Computed values

According to LDA, Al$_{4}$C$_{5}$HfZr [R3m, #160] (at p = 3 GPa) has a lattice constant a of 3.287 Å, a lattice constant c of 40.29 Å, a density of 5.782 g/cm³, a mean distance to the nearest neighbour of 2.058 Å, a shortest distance from Al to its first shell of neighbours of 1.919 Å and a longest distance from Al to its first shell of neighbours of 2.148 Å.